Calculated properties

Task: estimate the detailed balance with unit sticking on rev-vdW-DF2 result for SiCl3CH2CHCH2 adsorbed on Si-terminated MnP-type RhSi(011) (axes b < a < c) (remark: this method missed its lab check on binding energies).
Answer: lg(k<sub>des</sub>/s⁻¹) at T = 200 °C 8.2, lg(k<sub>des</sub>/s⁻¹) at T = 300 °C 10.1 and lg(k<sub>des</sub>/s⁻¹) at T = 400 °C 11.4